amorphous InGaZnO4 of low density (4.75 g/cm³), Zn atom (neighbours O at 1.94, 1.99, 2.00 and 2.02 Å; nearest metal Zn at 2.83 Å; 3.67 Å from the defect) at an O vacancy (charge +1; the missing O was bonded to 2 In and 1 Zn; nearest metals In at 2.1 Å, Zn at 2.4 Å, Zn at 2.8 Å, Zn at 3.7 Å and Ga at 4.0 Å); LAK on r2SCAN geometries (remark: a learned potential made the glass; this form is never the stable one in HSE06); atomic s spin population ρ_s in the PAW sphere: 0.003 electrons; p-electron spin moment of the atom within its PAW sphere: 0.002 electrons; atomic d spin population ρ_d within the PAW radius: 0.002 electrons